First-principles data

r2SCAN+SOC + Boltzmann transport with a constant relaxation time run on polarite (BiPd), r2SCAN structure, axes b < a < c (remark: the same calculation in r2SCAN missed its lab check on Hall coefficients for a constant mean free path) finished: ordinary Hall effect (OHE) coefficient in a weak a-axis magnetic field at 295 K (negative for electrons) = 0.498 ×10⁻¹⁰ m³/C, weak-field ordinary Hall coefficient at 295 K with the magnetic field along the b axis = 2.14 ×10⁻¹⁰ m³/C, normal Hall coefficient at 295 K in a weak magnetic field parallel to c (negative for n-type conduction) = 4.12 ×10⁻¹⁰ m³/C, direction-averaged ordinary low-field Hall coefficient RH at 295 K (negative for electrons) = 2.25 ×10⁻¹⁰ m³/C
r2SCAN+SOC + Boltzmann transport with a constant mean free path run on epsilon-Cu3Sn [Pmmn], r2SCAN structure, axes a < c < b (remark: the same calculation in r2SCAN missed its lab check) finished: ordinary Hall effect (OHE) coefficient in a weak a-axis magnetic field at 295 K (negative for electrons) = 1.08 ×10⁻¹⁰ m³/C, weak-field ordinary Hall coefficient at 295 K with the magnetic field along the b axis = 1.11 ×10⁻¹⁰ m³/C, normal Hall coefficient at 295 K in a weak magnetic field parallel to c (negative for n-type conduction) = 1.68 ×10⁻¹⁰ m³/C, direction-averaged ordinary low-field Hall coefficient RH at 295 K (negative for electrons) = 1.29 ×10⁻¹⁰ m³/C
LAK + Boltzmann transport with a constant relaxation time run on LaIr3 [R-3m], r2SCAN structure (remark: the same calculation in r2SCAN missed its lab check on Hall coefficients for a constant mean free path) finished: ordinary Hall effect (OHE) coefficient in a weak a-axis magnetic field at 295 K (negative for electrons) = 3.24 ×10⁻¹⁰ m³/C, normal Hall coefficient at 295 K in a weak magnetic field parallel to c (negative for n-type conduction) = 3.54 ×10⁻¹⁰ m³/C, direction-averaged ordinary low-field Hall coefficient RH at 295 K (negative for electrons) = 3.34 ×10⁻¹⁰ m³/C
r2SCAN+SOC + Boltzmann transport with a constant mean free path run on body-centered cubic Ba, r2SCAN structure (remark: the same calculation in r2SCAN missed its lab check; the structure isn't fully relaxed) finished: initial slope dρ_H/dB of the ordinary Hall resistivity at 295 K (negative if electron-like) = 6.46 ×10⁻¹⁰ m³/C
r2SCAN + Boltzmann transport with a constant relaxation time run on lanthanum palladium silicide (La3Pd4Si4) [Immm], r2SCAN structure, axes a < b < c (remark: this method missed its lab check on Hall coefficients for a constant mean free path; so anisotropic that a polycrystal's value can lie far from the mean) finished: ordinary Hall effect (OHE) coefficient in a weak a-axis magnetic field at 295 K (negative for electrons) = 3.82 ×10⁻¹⁰ m³/C, weak-field ordinary Hall coefficient at 295 K with the magnetic field along the b axis = 1.41 ×10⁻¹⁰ m³/C, normal Hall coefficient at 295 K in a weak magnetic field parallel to c (negative for n-type conduction) = -2.50 ×10⁻¹⁰ m³/C, direction-averaged ordinary low-field Hall coefficient RH at 295 K (negative for electrons) = 0.908 ×10⁻¹⁰ m³/C
RPBE + Boltzmann transport with electron-phonon scattering run on CsCl-type LuCd [Pm-3m] (remark: the same calculation in r2SCAN missed its lab check on Hall coefficients for a constant mean free path) finished: initial slope dρ_H/dB of the ordinary Hall resistivity at 295 K (negative if electron-like) = -1.07 ×10⁻¹⁰ m³/C, μ_Hall (T = 295 K, e-ph scattering only) = 7.1 cm²/Vs
HSE06 + Boltzmann transport with a constant mean free path run on lithium strontium germanide (LiSr2Ge3) [Fddd], r2SCAN structure, axes a < b < c (remark: the same calculation in r2SCAN missed its lab check; its Fermi surface is small, so slight doping could change this greatly; so anisotropic that a polycrystal's value can lie far from the mean) finished: ordinary Hall effect (OHE) coefficient in a weak a-axis magnetic field at 295 K (negative for electrons) = 115 ×10⁻¹⁰ m³/C, weak-field ordinary Hall coefficient at 295 K with the magnetic field along the b axis = 61.3 ×10⁻¹⁰ m³/C, normal Hall coefficient at 295 K in a weak magnetic field parallel to c (negative for n-type conduction) = -134 ×10⁻¹⁰ m³/C, direction-averaged ordinary low-field Hall coefficient RH at 295 K (negative for electrons) = 14.1 ×10⁻¹⁰ m³/C
HSE06 + Boltzmann transport with a constant mean free path run on cementite-type PPd3, r2SCAN structure, axes c < a < b (remark: the same calculation in r2SCAN missed its lab check) finished: ordinary Hall effect (OHE) coefficient in a weak a-axis magnetic field at 295 K (negative for electrons) = 1.09 ×10⁻¹⁰ m³/C, weak-field ordinary Hall coefficient at 295 K with the magnetic field along the b axis = -1.75 ×10⁻¹⁰ m³/C, normal Hall coefficient at 295 K in a weak magnetic field parallel to c (negative for n-type conduction) = -1.10 ×10⁻¹⁰ m³/C, direction-averaged ordinary low-field Hall coefficient RH at 295 K (negative for electrons) = -0.588 ×10⁻¹⁰ m³/C
HSE06 + Boltzmann transport with a constant relaxation time run on half-Heusler MgPtSb, r2SCAN structure (remark: the same calculation in r2SCAN missed its lab check on Hall coefficients for a constant mean free path) finished: initial slope dρ_H/dB of the ordinary Hall resistivity at 295 K (negative if electron-like) = 1.78 ×10⁻¹⁰ m³/C
r2SCAN + Boltzmann transport with a constant relaxation time run on delta-ZrH2 [Fm-3m], r2SCAN structure (remark: this method missed its lab check on Hall coefficients for a constant mean free path; the lattice has imaginary phonons at 295 K in one or more functionals) finished: initial slope dρ_H/dB of the ordinary Hall resistivity at 295 K (negative if electron-like) = -1.30 ×10⁻¹⁰ m³/C
HSE06 + Boltzmann transport with a constant relaxation time run on intermetallic YNi2Al3 [P6/mmm], r2SCAN structure (remark: the same calculation in r2SCAN missed its lab check on Hall coefficients for a constant mean free path; the mean Hall coefficient's sign depends on the scattering that is assumed) finished: ordinary Hall effect (OHE) coefficient in a weak a-axis magnetic field at 295 K (negative for electrons) = 3.96 ×10⁻¹⁰ m³/C, normal Hall coefficient at 295 K in a weak magnetic field parallel to c (negative for n-type conduction) = -0.999 ×10⁻¹⁰ m³/C, direction-averaged ordinary low-field Hall coefficient RH at 295 K (negative for electrons) = 2.31 ×10⁻¹⁰ m³/C
r2SCAN + Boltzmann transport with a constant mean free path run on D8m Si3W5, r2SCAN structure (remark: this method missed its lab check; a component's sign depends on the scattering that is assumed) finished: ordinary Hall effect (OHE) coefficient in a weak a-axis magnetic field at 295 K (negative for electrons) = -4.73 ×10⁻¹⁰ m³/C, normal Hall coefficient at 295 K in a weak magnetic field parallel to c (negative for n-type conduction) = -0.602 ×10⁻¹⁰ m³/C, direction-averaged ordinary low-field Hall coefficient RH at 295 K (negative for electrons) = -3.35 ×10⁻¹⁰ m³/C